Q: What does DFT-r2SCAN give for Ta4BC3 in Pm-3m?
A: The area-weighted mean surface energy from the Wulff construction is 1.71 J m-2, the relative area of the most exposed facet family in the Wulff construction is 100 %, the flatness of the Wulff polyhedron is 1, the crystal elongation from the Wulff construction is 1 and the energy of formation of a 5 nm nanocrystal is -0.528 eV per atom.

Q: What does DFT-r2SCAN give for the silver mercury aluminum oxide Ag15Hg2Al15O32 in R-3m?
A: The net spin moment is 0.0 μB/atom.

Q: What does DFT-r2SCAN give for Nb4IrB4 in Immm?
A: The bulk modulus B is 279 GPa.

Task: estimate the DFT-r2SCAN result for the manganese titanium nitride Mn3TiN4 in P4/mmm.
Answer: volume per atom 9 Å³ per atom